Calculated properties

Calculations on gaseous Nb(iPr)Cl4 (name: tetrachloro(isopropyl)niobium) with ωB97M-V//ωB97X-D3(BJ) yield a weight of C-centered 2p orbitals in the vertical-ionization hole orbital of 46 %, a weight of Nb-centered 4d orbitals in the vertical-ionization hole orbital of 21 %, a weight of Cl-centered 3p orbitals in the vertical-ionization hole orbital of 15 %, a weight of H-centered 1s orbitals in the vertical-ionization hole orbital of 13 % and a root-mean-square radius of the orbital emptied on vertical ionisation of 2.0 Å.